Calculated properties

W8SiCN6 [Fmm2, orthorhombic], -2% [100] uniaxial strain by PET-MAD-S 1.6 (machine-learned potential) → energy relative to the unstrained cell 5.840 meV/atom, uniaxial stress, positive in tension -8.681 GPa